DFT results

CdO in Fm-3m by optB88-vdW → shear modulus (VRH average) 58.87 GPa, E_VRH 156.1 GPa, elastic tensor component C11 242.3 GPa, elastic tensor component C12 103.2 GPa, elastic tensor component C44 52.67 GPa, ν (Hill average) 0.326
ordered Sn₀.₅Si₀.₅O₂ in Pmmm by PBEsol → shear modulus (VRH average) 113.4 GPa, E_VRH 291.8 GPa, ν (Hill average) 0.287, polycrystalline longitudinal sound velocity 8.123 km s⁻¹, vt (polycrystal) 4.441 km s⁻¹, elastic Debye temperature θD 681.0 K
AsGa₃O₁₂P₂ in C2 by MACE-MPA-0 (machine-learned potential) → shear modulus (VRH average) 26.23 GPa, E_VRH 60.94 GPa, largest normal-mode wavenumber at the simulation cell's Brillouin-zone center 1120 1/cm, formation energy referenced to the P3121 phases of GaPO₄ and GaAsO₄ 1.164 meV atom⁻¹, ν (Hill average) 0.162, polycrystalline longitudinal sound velocity 4.311 km s⁻¹
AlAsMn₂ in P2₁ by SevenNet-0 (machine-learned potential) → shear modulus (VRH average) 39.89 GPa, E_VRH 106.4 GPa, ν (Hill average) 0.334